rev-vdW-DF2 gives the (110) surface of Hf4C3N (space group P4/mmm) (4.6 Å film) a density of states within about 0.2 eV of the Fermi level of 0.268 states/eV per atom.